DFT results

Crystal	System	Method	Remark	min. E_seg, E(most stable segregation site) − E(most stable site in bulk Ru) [eV]
Mo-decorated (11-22)[1-100] symmetric tilt grain boundary in hcp Ru	solute coverage 1.06 atoms/nm²	DFT-PBEsol	the same calculation in r2SCAN missed its lab check	-0.17